Simulation summary

fourth transition state in the aqueous cleavage of the Si-N bond of Si(NH2)3-NH2 (a cluster model of silicon nitride) by water (helped by H2PO4⁻), 3 further explicit waters, etchant at 1 mol/L, associative path; at this point: H transfer
functional: B3LYP-D4/C-PCM
Si-N bond distance (bond to the leaving group): 1.798 angstrom
imaginary frequency (absolute value): 774 1/cm

the third transition state in the aqueous cleavage of the Si-N bond of Si(OPO(OH)2)(OH)2-NHSiH3 (a cluster model of nitride in phosphoric acid) by water, 3 further explicit waters, in pure water, associative path; at this point: Si-N breaks
functional: B3LYP-D4/C-PCM
Si-N bond distance (bond to the leaving group): 2.552 angstrom
imaginary frequency (absolute value): 120 1/cm

second transition state in the aqueous cleavage of the Si-N bond of Si(OH)3-N(SiH3)2 (a cluster model of silicon nitride) by water, 3 further explicit waters, in pure water, associative path; at this point: H transfer
functional: B3LYP-D4/C-PCM
Si-N bond distance (bond to the leaving group): 1.845 angstrom
imaginary frequency (absolute value): 1006 1/cm

the transition state of the gas-phase reaction Si(CH3)3(NHSi(CH3)3) + Si(OH)(CH3)(OSiH3)2 → Si(CH3)(OSiH3)2(OSi(CH3)3) + Si(CH3)3(NH2), singlet path; second reactant: a molecular model of a silanol beside a methyl; surface modeled: a low-k organosilicate
functional: ωB97X-D3(BJ)
Si···N separation in the bond undergoing cleavage: 1.89 angstrom
Mayer bond order of the scissile silicon–nitrogen bond: 0.78
H···O separation in the bond undergoing cleavage: 1.67 angstrom
Mayer bond order of the scissile hydrogen–oxygen bond: 0.13
r(Si–O) for the bond being formed: 2.29 angstrom
MBO of the forming Si–O bond: 0.32

second intermediate in the aqueous cleavage of the Si-N bond of Si(NH2)3-N(SiH3)2 (a cluster model of silicon nitride) by HF with H3PO4, 3 further explicit waters, etchant at 1 mol/L, its parts already together, associative path; at this point: adduct
functional: B3LYP-D4/C-PCM
Si-N bond distance (bond to the leaving group): 1.739 angstrom
Si-F bond length (entering group): 1.644 angstrom
angle θ between the newly formed bond and the bond to the leaving group (LG): 112 °

the second transition state in the aqueous cleavage of the Si-N bond of Si(NH2)F2-N(SiH3)2 (a cluster model of silicon nitride) by H3PO4, 3 further explicit waters, etchant at 1 mol/L, associative path; at this point: 2 H transfers
functional: B3LYP-D4/C-PCM
Si-N bond distance (bond to the leaving group): 1.740 angstrom
imaginary frequency (absolute value): 603 1/cm

activated complex in the gas-phase reaction between HN(CH<sub>3</sub>)<sub>2</sub> and cyclic OSiH<sub>2</sub>OSiH<sub>2</sub> yielding CH<sub>3</sub>N(CH<sub>3</sub>)SiH<sub>2</sub>OSiH<sub>2</sub>OH, singlet path; second reactant: a molecular model of a siloxane ring of two Si; surface modeled: silica
functional: ωB97X-D3(BJ)
r(Si–N) for the bond being formed: 1.87 angstrom
MBO of the forming Si–N bond: 0.76

first transition state in the aqueous cleavage of the Si-N bond of Si(SiH3)(NH2)2-NHSiH3 (a cluster model of silicon-rich nitride) by HF2⁻, 3 further explicit waters, etchant at 1 mol/L, associative path; at this point: Si-F forms
functional: B3LYP-D4/C-PCM
Si-N bond distance (bond to the leaving group): 1.705 angstrom
imaginary frequency (absolute value): 58 1/cm
bond-forming Si–F distance: 2.791 angstrom
angle between the incoming and leaving groups at the reaction center: 77 °

third transition state in the aqueous cleavage of the Si-N bond of Si(NH2)2F-NHSiH3 (a cluster model of silicon nitride) by H2O2 (keeping its O-O bond), 3 further explicit waters, etchant at 1 mol/L, associative path; at this point: 2 H transfers
functional: B3LYP-D4/C-PCM
Si-N bond distance (bond to the leaving group): 1.719 angstrom
imaginary frequency (absolute value): 555 1/cm

the first transition state in the aqueous cleavage of the Si-N bond of Si(OH)3-NHSi(OH)3 (a cluster model of silicon nitride) by HF with H3O⁺, 3 further explicit waters, etchant at 1 mol/L, its parts already together, associative path; at this point: Si-F forms and 2 H transfers
functional: B3LYP-D4/C-PCM
Si-N bond distance (bond to the leaving group): 1.889 angstrom
imaginary frequency (absolute value): 248 1/cm
bond-forming Si–F distance: 2.235 angstrom
angle between the incoming and leaving groups at the reaction center: 175 °

first transition state in the aqueous cleavage of the Si-N bond of Si(OH)3-NHSiF3 (a cluster model of silicon nitride) by F⁻, 3 further explicit waters, etchant at 1 mol/L, associative path; at this point: Si-F forms
functional: B3LYP-D4/C-PCM
Si-N bond distance (bond to the leaving group): 1.753 angstrom
imaginary frequency (absolute value): 183 1/cm
bond-forming Si–F distance: 2.373 angstrom
angle between the incoming and leaving groups at the reaction center: 171 °

transition state 1 of the aqueous Si(NH<sub>2</sub>)<sub>3</sub>-NHSiH<sub>3</sub> + HF reaction (Si-N cleavage, silicon nitride cluster model), 3 further explicit waters, etchant at 1 mol/L, associative path; at this point: Si-F forms
functional: B3LYP-D4/C-PCM
Si-N bond distance (bond to the leaving group): 1.706 angstrom
imaginary frequency (absolute value): 118 1/cm
bond-forming Si–F distance: 2.348 angstrom
angle between the incoming and leaving groups at the reaction center: 78 °